a regular Si-Si bond near the interface of SiO2 on Si(001) under 1.5% biaxial compression, 1.5 Å into the Si from interface 1, at a site bonded to 1 O + 3 Si, Fermi level at the VBM of Si
functional: DFT-HSE06
remark: one site in one model; not checked against measurements
formation energy from the neutral site as built, charge +2: 1.21 eV